First-principles data

Within r²SCAN, an H atom (of a hydroxyl; nearest O at 0.983 and 1.65 Å; its O has Zn at 2.05 Å (which has 4 O), In at 2.13 Å (6 O), In at 2.26 Å (5 O)) at interstitial H (charge -1; as a hydroxyl; nearest metals In at 2.4 Å, In at 2.5 Å, Zn at 2.6 Å, In at 2.7 Å and In at 2.8 Å) in amorphous In-Zn oxide (In:Zn = 2:1) (remark: such values missed their lab check, which had only other elements; a learned potential made the glass; it may ionize in a larger cell; metals trap two of the electrons, and in HSE06 such forms are almost never as stable as charge +1; includes a lasting rearrangement of the glass) is found to have a ²H NMR quadrupolar coupling parameter C_Q of 0.224 MHz and an asymmetry parameter η of the electric field gradient tensor of 0.10.